Computed values

crystal	space group	case	functional	remark	E_f [eV atom⁻¹]	experiment
Ni3Au2AgGa2	Amm2	-	PET-OMat-S (machine-learned potential)	-	-0.06	-
BiAs2PSe2Te4	Pm	-	r2SCAN+rVV10	-	-0.02	-
HfZrSnO6	I4mm	-	MACE-MPA-0 (machine-learned potential)	-	-2.89	-
MgLa2HfO6	R-3	-	SevenNet-l3i5 (machine-learned potential)	-	-3.35	-
Cu2Au3Sb	Cmmm	-	DFT-PBEsol	-	0.05	-
CrPd3Au	C2/c	moments aligned ferromagnetically	DFT-PBEsol	-	-0.02	-
MgHgCdSe3	P3m1	-	DFT (LDA)	doubtful: it includes the strain energy of another functional's geometry	-0.64	-
Fe3Ni5	P4/mmm	-	DFT-PBEsol	-	-0.05	-
TaW5	C2/m	-	PET-OMAD-S (machine-learned potential)	-	-0.05	-
Pb2Hg2SeTe3	P-4m2	-	WC	doubtful: it includes the strain energy of another functional's geometry	-0.10	-
SrMg2Cd2	I4/mmm	-	PET-OMat-S (machine-learned potential)	-	-0.22	-
In3AlNAs3	R3m	-	DFT (r2SCAN)	-	-0.13	-
Re3ZrS4Te4	R3m	-	DFT (r2SCAN)	-	-0.61	-
Ag2CdGeSSe3	Aem2	-	hybrid DFT (HSE06)	-	-0.41	-
Cu2MoO4	Fd-3m	-	DFT (LDA)	doubtful: it includes the strain energy of another functional's geometry	-1.38	-
VSn2S4Se2	Cm	spins ferromagnetic	rVV10	-	-0.51	-
Ca2TiO4	P4_122	-	SevenNet-l3i5 (machine-learned potential)	-	-3.07	-
Ba2CaSeO6	Fm-3m	-	PBEsol+D3(BJ)	-	-2.41	-
Zr2MoGe2	P4/mbm	-	DFT-PBEsol	-	-0.75	-
FeGe2	P4_2/mnm	-	rSCAN	-	0.13	-
CoPt3	P4/nmm	-	r2SCAN-L	doubtful: it includes the strain energy of another functional's geometry	0.01	-
HgN6	P21/c	-	r2SCAN+D3(BJ)	doubtful: it includes the strain energy of another functional's geometry	0.66	HgN6 (Pca21): formation enthalpy 133 kcal/mol (single crystal, 298 K)
AgPbSBr	P4/nmm	-	mBEEF	doubtful: it includes the strain energy of another functional's geometry	-0.27	-
Ag3Cu3Ga2	Pmmm	-	DFT-PBEsol	-	0.00	-
Pb3SiC6	R3m	-	TPSS	doubtful: it includes the strain energy of another functional's geometry	1.43	-
Ag6Cu	R-3	-	vdW-DF3-opt1	-	0.05	-
La3Cu3Bi4	I-43d	-	MACE-MPA-0 (machine-learned potential)	-	-0.67	-
2H-NbS2	P63/mmc	-	PET-OMAD-S (machine-learned potential)	doubtful: it includes the strain energy of another functional's geometry	-1.12	NbS2 (phase not stated): formation enthalpy -356 kJ/mol, or -1.23 eV/atom (298.15 K)
Mn2FePd9	P-3m1	-	r2SCAN+rVV10	-	-0.31	-
LiRuPb2O6	I4/m	-	r2SCAN+rVV10	doubtful: it includes the strain energy of another functional's geometry	-1.34	-
SrCuMnGe2	I-4m2	-	DFT-PBEsol	-	-0.33	-
antiperovskite Sc3InN	Pm-3m	-	DFT (r2SCAN)	-	-1.29	-